First-principles data

r²SCAN gives La$_2$RuIr$_3$Ge$_4$ (P$\bar{4}$m2) an electrons per atom (filled shells, La 5d) of 2.1, a band centre from the Fermi level (filled shells, La 5d) of -2.90 eV, an electrons per atom (filled shells, La 4f) of 0.2, a band centre from the Fermi level (filled shells, La 4f) of -1.90 eV, an electrons per atom (filled shells, Ru 4d) of 7.5 and a band centre from the Fermi level (filled shells, Ru 4d) of -2.17 eV.

r2SCAN+rVV10 gives Ag$_2$HgSCl$_2$ (Cmc2$_1$) an electrons per atom (filled shells, Cl 3p) of 5.6 and a band centre from the valence band top (filled shells, Cl 3p) of -2.94 eV.

r2SCAN+rVV10 predicts that C$_{12}$H$_{16}$Cl$_2$O$_3$S (P$\bar{1}$) has an electrons per atom (filled shells, C 2p) of 2.9, a band centre from the valence band top (filled shells, C 2p) of -4.18 eV, an electrons per atom (filled shells, H 1s) of 0.7, a band centre from the valence band top (filled shells, H 1s) of -4.71 eV, an electrons per atom (filled shells, O 2p) of 4.7 and a band centre from the valence band top (filled shells, O 2p) of -3.32 eV.

r²SCAN gives O3-NaRhO$_2$ an electrons per atom (filled shells, Rh 4d) of 7.4, a band centre from the valence band top (filled shells, Rh 4d) of -2.36 eV, an electrons per atom (filled shells, O 2p) of 5.0 and a band centre from the valence band top (filled shells, O 2p) of -4.40 eV.

r²SCAN gives Sc7Cu2Te2 (Imm2) an electrons per atom (filled shells, Sc 3d) of 1.9, a band centre from the Fermi level (filled shells, Sc 3d) of -1.46 eV, an electrons per atom (filled shells, Cu 3d) of 9.6, a band centre from the Fermi level (filled shells, Cu 3d) of -3.48 eV, an electrons per atom (filled shells, Te 5s) of 1.7 and a band centre from the Fermi level (filled shells, Te 5s) of -12.63 eV.

r²SCAN predicts that PbPa$_2$F$_{11}$ (Ibam) has an electrons per atom (filled shells, Pb 6s) of 1.9, a band centre from the Fermi level (filled shells, Pb 6s) of -7.40 eV, an electrons per atom (filled shells, Pb 6p) of 0.6, a band centre from the Fermi level (filled shells, Pb 6p) of -7.05 eV, an electrons per atom (filled shells, Pa 6d) of 1.2 and a band centre from the Fermi level (filled shells, Pa 6d) of -7.11 eV.

r²SCAN predicts that YbRu2Al10 (Cmcm) has an electrons per atom (filled shells, Al 3p) of 2.1 and a band centre from the Fermi level (filled shells, Al 3p) of -3.94 eV.

r2SCAN+rVV10 gives C$_{13}$H$_{15}$FN$_2$O$_3$ (P$\bar{1}$) an electrons per atom (filled shells, N 2p) of 2.6, a band centre from the valence band top (filled shells, N 2p) of -5.91 eV, an electrons per atom (filled shells, F 2p) of 5.4 and a band centre from the valence band top (filled shells, F 2p) of -4.28 eV.

r²SCAN predicts that Pd$_5$TlP (P4/mmm) has an electrons per atom (filled shells, Pd 4d) of 9.2, a band centre from the Fermi level (filled shells, Pd 4d) of -3.08 eV, an electrons per atom (filled shells, Tl 6s) of 1.3, a band centre from the Fermi level (filled shells, Tl 6s) of -7.12 eV, an electrons per atom (filled shells, Tl 6p) of 1.9 and a band centre from the Fermi level (filled shells, Tl 6p) of -3.62 eV.

r²SCAN gives Ba$_5$Sn$_3$ (I4/mcm) an electrons per atom (filled shells, Ba 5p) of 6.0, a band centre from the Fermi level (filled shells, Ba 5p) of -14.28 eV, an electrons per atom (filled shells, Sn 5s) of 1.7, a band centre from the Fermi level (filled shells, Sn 5s) of -6.50 eV, an electrons per atom (filled shells, Sn 5p) of 4.1 and a band centre from the Fermi level (filled shells, Sn 5p) of -1.13 eV.

r²SCAN gives La$_2$BiO$_5$ (P2$_1$/c) an electrons per atom (filled shells, La 5d) of 1.1, a band centre from the Fermi level (filled shells, La 5d) of -3.06 eV, an electrons per atom (filled shells, La 4f) of 0.2, a band centre from the Fermi level (filled shells, La 4f) of -2.14 eV, an electrons per atom (filled shells, Bi 6s) of 1.4 and a band centre from the Fermi level (filled shells, Bi 6s) of -9.06 eV.

r2SCAN+U predicts that Li$_2$Ni(CO$_3$)$_2$ (P2$_1$/c) has an electrons per atom (filled shells, Ni 3d) of 8.2, a band centre from the valence band top (filled shells, Ni 3d) of -2.62 eV, an electrons per atom (filled shells, C 2p) of 1.4, a band centre from the valence band top (filled shells, C 2p) of -6.60 eV, an electrons per atom (filled shells, O 2p) of 4.8 and a band centre from the valence band top (filled shells, O 2p) of -3.74 eV.

r²SCAN predicts that Ru$_2$PdGa$_3$ (P4/mmm) has an electrons per atom (filled shells, Ga 4p) of 2.0 and a band centre from the Fermi level (filled shells, Ga 4p) of -4.21 eV.

r²SCAN predicts that Mg$_2$PdPt$_3$Si$_4$ (P$\bar{4}$m2) has an electrons per atom (filled shells, Pd 4d) of 9.3, a band centre from the Fermi level (filled shells, Pd 4d) of -4.52 eV, an electrons per atom (filled shells, Pt 5d) of 9.0, a band centre from the Fermi level (filled shells, Pt 5d) of -4.85 eV, an electrons per atom (filled shells, Si 3p) of 3.1 and a band centre from the Fermi level (filled shells, Si 3p) of -4.57 eV.

r²SCAN predicts that In$_3$Ga$_2$Sn$_2$ (C2/m) has an electrons per atom (filled shells, Ga 4p) of 2.0, a band centre from the Fermi level (filled shells, Ga 4p) of -3.73 eV, an electrons per atom (filled shells, Sn 5s) of 1.4, a band centre from the Fermi level (filled shells, Sn 5s) of -6.81 eV, an electrons per atom (filled shells, Sn 5p) of 2.4 and a band centre from the Fermi level (filled shells, Sn 5p) of -3.16 eV.

r²SCAN gives Mg$_{11}$Cu$_4$Zn$_9$ (Cmmm) an electrons per atom (filled shells, Cu 3d) of 9.9, a band centre from the Fermi level (filled shells, Cu 3d) of -3.50 eV, an electrons per atom (filled shells, Zn 3d) of 10 and a band centre from the Fermi level (filled shells, Zn 3d) of -7.58 eV.

r²SCAN gives CuNbO$_3$F (P$\bar{1}$) an electrons per atom (filled shells, F 2p) of 5.6 and a band centre from the valence band top (filled shells, F 2p) of -4.03 eV.

r²SCAN gives RaSeO$_3$ (P2$_1$/m) an electrons per atom (filled shells, Se 4p) of 2.2, a band centre from the valence band top (filled shells, Se 4p) of -4.62 eV, an electrons per atom (filled shells, O 2p) of 5.0 and a band centre from the valence band top (filled shells, O 2p) of -2.26 eV.

r2SCAN+rVV10 gives C26H18N6O12 (P-1) an electrons per atom (filled shells, N 2p) of 2.4 and a band centre from the valence band top (filled shells, N 2p) of -7.05 eV.

r²SCAN gives α-TeO2 (P41212) an electrons per atom (filled shells, Te 5s) of 1.4, a band centre from the valence band top (filled shells, Te 5s) of -8.04 eV, an electrons per atom (filled shells, Te 5p) of 1.8, a band centre from the valence band top (filled shells, Te 5p) of -4.44 eV, an electrons per atom (filled shells, O 2p) of 5.0 and a band centre from the valence band top (filled shells, O 2p) of -2.83 eV.

r²SCAN gives Y$_2$Pd$_3$ZnGe$_4$ (P$\bar{4}$m2) an electrons per atom (filled shells, Y 4d) of 2.0, a band centre from the Fermi level (filled shells, Y 4d) of -2.51 eV, an electrons per atom (filled shells, Pd 4d) of 9.3, a band centre from the Fermi level (filled shells, Pd 4d) of -3.78 eV, an electrons per atom (filled shells, Zn 3d) of 9.9 and a band centre from the Fermi level (filled shells, Zn 3d) of -7.62 eV.

r²SCAN gives CuAg$_2$Zn$_8$ (C2/m) an electrons per atom (filled shells, Cu 3d) of 9.8, a band centre from the Fermi level (filled shells, Cu 3d) of -3.62 eV, an electrons per atom (filled shells, Ag 4d) of 9.8, a band centre from the Fermi level (filled shells, Ag 4d) of -5.70 eV, an electrons per atom (filled shells, Zn 3d) of 10 and a band centre from the Fermi level (filled shells, Zn 3d) of -8.02 eV.

r²SCAN gives In$_2$Sn$_4$Bi (Cmmm) an electrons per atom (filled shells, Sn 5p) of 2.3, a band centre from the Fermi level (filled shells, Sn 5p) of -3.19 eV, an electrons per atom (filled shells, Bi 6s) of 1.9, a band centre from the Fermi level (filled shells, Bi 6s) of -10.88 eV, an electrons per atom (filled shells, Bi 6p) of 3.0 and a band centre from the Fermi level (filled shells, Bi 6p) of -2.87 eV.

r2SCAN+U gives YCu3O2(SeO3)2Cl (Pmmn) an electrons per atom (filled shells, Cl 3p) of 5.7, a band centre from the valence band top (filled shells, Cl 3p) of -1.03 eV, an electrons per atom (filled shells, O 2p) of 4.9 and a band centre from the valence band top (filled shells, O 2p) of -3.72 eV.